Ba6GeN2Te (P-6m2), -0.5% biaxial strain in the (0001) plane by DFT (PBE) => unit-cell parameter a 7.585 Å, lattice parameter c 6.741 Å, volumetric mass density 5.202 g/cm³, avg. NN distance r_NN 2.917 Å, shortest N–neighbor distance in the first coordination shell 2.691 Å, maximum first-shell bond length around nitrogen 2.708 Å
Hf₂Ge (I4/mcm, tetragonal), +1% equibiaxial strain in (001) by DFT (PBE) => unit-cell parameter a 6.698 Å, lattice parameter c 5.293 Å, volumetric mass density 12.02 g/cm³, avg. NN distance r_NN 2.787 Å, shortest Hf–neighbor distance in the first coordination shell 2.858 Å, maximum first-shell bond length around hafnium 3.582 Å; vs measured: unstrained Hf2Ge (CuAl2 type, I4/mcm): a = 6.574, c = 5.361 Å
4H-SiC by DFT (PBEsol) => unit-cell parameter a 3.083 Å, lattice parameter c 10.09 Å, volumetric mass density 3.204 g/cm³, avg. NN distance r_NN 1.888 Å, shortest Si–neighbor distance in the first coordination shell 1.887 Å, maximum first-shell bond length around silicon 1.898 Å; vs measured: a = 3.079, c = 10.073 Å (4H), density 3.21 g/cm³ (4H)
K3MnAs2 (Ibam) by DFT (PBE) => unit-cell parameter a 8.208 Å, b-axis length 14.12 Å, lattice parameter c 6.733 Å
Na₂H₂OSe (Pm, monoclinic), at p = 12 GPa by DFT-LDA => unit-cell parameter a 3.354 Å, b-axis length 3.575 Å, lattice parameter c 5.625 Å, volumetric mass density 3.570 g/cm³, avg. NN distance r_NN 1.558 Å, shortest H–neighbor distance in the first coordination shell 0.977 Å
InAl₅N₆ (P3m1, trigonal), at p = 5 GPa by DFT (PBEsol) => unit-cell parameter a 3.148 Å, lattice parameter c 15.33 Å, volumetric mass density 4.214 g/cm³, avg. NN distance r_NN 1.893 Å, shortest N–neighbor distance in the first coordination shell 1.861 Å, maximum first-shell bond length around nitrogen 2.046 Å
ordered Mg₀.₅Zn₀.₅Al₂O₄ (F-43m, cubic) by DFT (PBE) => unit-cell parameter a 8.172 Å, volumetric mass density 3.963 g/cm³, avg. NN distance r_NN 1.939 Å, shortest Mg–neighbor distance in the first coordination shell 1.962 Å, maximum first-shell bond length around magnesium 1.962 Å
HfZr₄C₂N₃ (R-3m, rhombohedral) by DFT (PBE) => unit-cell parameter a 3.278 Å, lattice parameter c 40.12 Å, volumetric mass density 8.132 g/cm³, avg. NN distance r_NN 2.295 Å
NbMo₃C₂N₂ (P3m1, trigonal), under uniaxial strain of -0.8% in the [11-20] direction by DFT (PBEsol) => unit-cell parameter a 2.889 Å, lattice parameter c 11.38 Å, volumetric mass density 8.787 g/cm³, avg. NN distance r_NN 2.165 Å, shortest C–neighbor distance in the first coordination shell 2.143 Å, maximum first-shell bond length around carbon 2.235 Å
ordered In₀.₅Ga₀.₅AlO₃ (Cm, monoclinic), -3% equibiaxial strain in (100) by DFT (PBE) => unit-cell parameter a 12.86 Å, b-axis length 3.002 Å, lattice parameter c 5.771 Å, volumetric mass density 5.091 g/cm³, avg. NN distance r_NN 1.847 Å, shortest O–neighbor distance in the first coordination shell 1.754 Å
Ag₅CuIn₂ (Pmm2, orthorhombic), under uniaxial strain of +3% in the [010] direction by DFT (PBE) => unit-cell parameter a 4.742 Å, b-axis length 6.078 Å, lattice parameter c 5.094 Å, volumetric mass density 9.417 g/cm³, avg. NN distance r_NN 2.908 Å, shortest In–neighbor distance in the first coordination shell 2.886 Å
AgMnGe₂O₆ (P2, monoclinic) by PBE+U => unit-cell parameter a 5.907 Å, b-axis length 5.053 Å, lattice parameter c 6.029 Å, angle between the a and c axes of the conventional cell 116.0 degrees
Ta₃SbO₁₀ (P4mm, tetragonal) by DFT (PBEsol) => unit-cell parameter a 5.276 Å, lattice parameter c 9.420 Å, volumetric mass density 5.222 g/cm³, avg. NN distance r_NN 1.904 Å
famatinite Cu₃SbS₄ (I-42m, tetragonal), +2% equibiaxial strain in (001) by r2SCAN meta-GGA => unit-cell parameter a 5.479 Å, lattice parameter c 10.46 Å, volumetric mass density 4.659 g/cm³, avg. NN distance r_NN 2.319 Å, shortest S–neighbor distance in the first coordination shell 2.298 Å, maximum first-shell bond length around sulfur 2.449 Å; vs measured: unstrained Cu3SbS4 (famatinite, I-42m): density 4.687 g/cm³ (299 K, X-ray density); unstrained Cu3SbS4 (famatinite, tetragonal, I-42m): a = 5.384, c = 10.77 Å
KNaNiF₄ (I4mm, tetragonal) by DFT (PBEsol) => unit-cell parameter a 3.961 Å, lattice parameter c 12.34 Å, volumetric mass density 3.374 g/cm³, avg. NN distance r_NN 2.105 Å, shortest Na–neighbor distance in the first coordination shell 2.393 Å, maximum first-shell bond length around sodium 2.808 Å
Co2PdFe (P21/m) by DFT (PBEsol) => unit-cell parameter a 5.160 Å, b-axis length 2.594 Å, lattice parameter c 7.487 Å, volumetric mass density 9.860 g/cm³, avg. NN distance r_NN 2.457 Å, angle between the a and c axes of the conventional cell 109.6 degrees
Sc₂GeSiO₇ (Cm, monoclinic), at p = 4 GPa by DFT (PBE) => unit-cell parameter a 6.502 Å, b-axis length 8.605 Å, lattice parameter c 4.824 Å, volumetric mass density 3.811 g/cm³, avg. NN distance r_NN 1.755 Å, shortest O–neighbor distance in the first coordination shell 1.610 Å
Sb₂STe₂ (R3m, rhombohedral), at p = 3 GPa by PBE+D3(BJ) => unit-cell parameter a 4.080 Å, lattice parameter c 27.93 Å, volumetric mass density 6.568 g/cm³, avg. NN distance r_NN 2.868 Å, shortest Sb–neighbor distance in the first coordination shell 2.710 Å, maximum first-shell bond length around antimony 3.152 Å
GaAl₂N₃ (C222, orthorhombic), +1% equibiaxial strain in (100) by r2SCAN meta-GGA => unit-cell parameter a 4.365 Å, b-axis length 13.37 Å, lattice parameter c 4.456 Å, volumetric mass density 4.231 g/cm³, avg. NN distance r_NN 1.906 Å, shortest N–neighbor distance in the first coordination shell 1.893 Å
B1 TiC by DFT (PBEsol) => unit-cell parameter a 4.295 Å, volumetric mass density 5.021 g/cm³, avg. NN distance r_NN 2.147 Å, shortest Ti–neighbor distance in the first coordination shell 2.147 Å, maximum first-shell bond length around titanium 2.147 Å; vs measured: a = 4.326 Å, density 4.91 g/cm³ (cubic fcc)
V₃NiP₄O₁₆ (Pm, monoclinic) by PBE+U => unit-cell parameter a 4.881 Å, b-axis length 5.840 Å, lattice parameter c 9.980 Å, angle between the a and c axes of the conventional cell 90.50 degrees
Sn2GeSi (Pmm2), +3% biaxial strain in the (001) plane by DFT (PBEsol) => unit-cell parameter a 4.356 Å, b-axis length 4.414 Å, lattice parameter c 5.914 Å, volumetric mass density 4.937 g/cm³, avg. NN distance r_NN 2.583 Å, shortest Sn–neighbor distance in the first coordination shell 2.627 Å
MoSeTe (P-6m2, hexagonal) by PBE+D3(BJ) => unit-cell parameter a 3.383 Å, lattice parameter c 13.21 Å, volumetric mass density 7.674 g/cm³, avg. NN distance r_NN 2.625 Å
TaNbP2 (Cm), +1.6% biaxial strain in the (010) plane by DFT (PBEsol) => unit-cell parameter a 11.96 Å, b-axis length 3.267 Å, lattice parameter c 10.12 Å, volumetric mass density 8.814 g/cm³, avg. NN distance r_NN 2.530 Å, shortest Ta–neighbor distance in the first coordination shell 2.525 Å
FeBC (P6₃mc, hexagonal), -0.5% equibiaxial strain in (11-20) by DFT (PBE) => unit-cell parameter a 2.713 Å, lattice parameter c 7.448 Å, volumetric mass density 5.486 g/cm³, avg. NN distance r_NN 1.744 Å, shortest Fe–neighbor distance in the first coordination shell 2.022 Å, maximum first-shell bond length around iron 2.319 Å
Fe₂GaO₄ (Imma, orthorhombic), +0.5% equibiaxial strain in (100) by DFT (PBEsol) => unit-cell parameter a 5.691 Å, b-axis length 5.997 Å, lattice parameter c 8.466 Å, volumetric mass density 5.642 g/cm³, avg. NN distance r_NN 1.941 Å, shortest O–neighbor distance in the first coordination shell 1.885 Å
ordered Mg₀.₅Cd₀.₅Se₀.₇₅Te₀.₂₅ (P3m1, trigonal), +2.4% equibiaxial strain in (0001) by DFT (PBE) => unit-cell parameter a 4.511 Å, lattice parameter c 14.02 Å, volumetric mass density 4.287 g/cm³, avg. NN distance r_NN 2.661 Å, shortest Te–neighbor distance in the first coordination shell 2.786 Å, maximum first-shell bond length around tellurium 2.872 Å
LiHTa₂O₆ (R3, rhombohedral) by DFT (PBE) => unit-cell parameter a 4.900 Å, lattice parameter c 14.26 Å, volumetric mass density 7.827 g/cm³, avg. NN distance r_NN 1.774 Å, shortest H–neighbor distance in the first coordination shell 1.566 Å, maximum first-shell bond length around hydrogen 1.566 Å
Fe₄PtNi₃ (C2/m, monoclinic), +0.5% equibiaxial strain in (001) by DFT (PBE) => unit-cell parameter a 8.206 Å, b-axis length 3.643 Å, lattice parameter c 7.204 Å, volumetric mass density 10.23 g/cm³, avg. NN distance r_NN 2.505 Å, shortest Fe–neighbor distance in the first coordination shell 2.479 Å
EuFeCo₃C (P6/mmm, hexagonal) by PBE+U => unit-cell parameter a 5.166 Å, lattice parameter c 6.607 Å
TaNbS₅ (Pm, monoclinic) by DFT (PBE) => unit-cell parameter a 4.913 Å, b-axis length 4.764 Å, lattice parameter c 7.792 Å, volumetric mass density 4.164 g/cm³, avg. NN distance r_NN 2.392 Å, angle between the a and c axes of the conventional cell 108.3 degrees
CrTaO₄ (I4₁md, tetragonal), spin polarisation off by DFT (PBEsol) => unit-cell parameter a 6.581 Å, lattice parameter c 5.725 Å, volumetric mass density 7.956 g/cm³, avg. NN distance r_NN 1.936 Å